First-principles data

| crystal | system | theory | remark | result |
|---|---|---|---|---|
| free-standing (110) slab of polar orthorhombic (Pca21) Hf₀.₅Zr₀.₅O₂ with 8 cation layers | polar axis c, Hf and Zr in alternate planes, with 3 × (O replaced by NH) on each face per 37 Å² cell | r2SCAN+rVV10 | not checked against measurements | mean bond length of N bound to 4 cations (inside the film) 2.15 Å; mean Bader charge of N bound to 4 cations (inside the film) -1.70 e |
| slab model of the tetragonal ZrO₂ (100) surface (P42/nmc, free-standing, 8 cation layers) | indexed on a 3.6 × 3.6 × 5.2 Å cell, with 3 × (O replaced by NH) on each face per 37 Å² cell | r2SCAN+rVV10 | not checked against measurements; it may have no barrier to the lower form; only metastable | mean bond length of N bound to 4 cations (inside the film) 2.16 Å; mean Bader charge of N bound to 4 cations (inside the film) -1.67 e |
| substrate-free HfO₂ film 8 cation layers thick, cut parallel to the (011) plane of the monoclinic P21/c crystal | with 1 × (3 O replaced by 2 N) on each face per 37 Å² cell | r2SCAN+rVV10 | not checked against measurements | mean bond length of N bound to 4 cations (inside the film) 2.10 Å; mean Bader charge of N bound to 4 cations (inside the film) -1.64 e |
| (0001)-cut slab of B4 (wurtzite, P63mc) GaN with 6 cationic layers and vacuum on both sides | bare | r2SCAN+rVV10 | not checked against measurements | mean cation–N bond length for 4-coordinate N on the positively polarized surface 1.96 Å; average Bader charge on N atoms bonded to 4 cations at the positively polarized surface -1.59 e |